First-principles data

Task: estimate the transition-state theory on rev-vdW-DF2//r²SCAN+rVV10 (no better than guessing on published processes) result for the initial uptake of tricarbonyl(2,3-dimethylbutadiene)ruthenium with no inhibitor on bare W(110) surface versus a methylated amorphous SiO₂ surface used to model SiOCH, with 2.8 Si-CH₃ and 1.4 OH per nm² (precursor partial pressure 10 Pa) (remark: this method missed its lab check on sticking probabilities; first steps on ideal surfaces, not a film's selectivity; one patch of a glass that a learned potential made; the limits are for a further step that takes 1 s or no time; the slab may have a lower form; this approach missed its lab check on selectivity; uptake on SiOCH may be too low; uptake on W(110) may be too high).
Answer: log10 uptake-rate ratio, W(110) over SiOCH, at 250 °C (lower bound) 12.6, log10 uptake-rate ratio, W(110) over SiOCH, at 350 °C (lower bound) 11.6, upper bound on log10 of the uptake-rate ratio, W(110) to SiOCH, at 250 °C 15.0 and upper bound on log10 of the uptake-rate ratio, W(110) to SiOCH, at 350 °C 14.0